Compound; Symmetry; Case; Theory; Change in net magnetic moment per vacancy [Bohr magnetons]
BaTa2O6; P-31m; neutral oxygen vacancy; r2SCAN; 0.00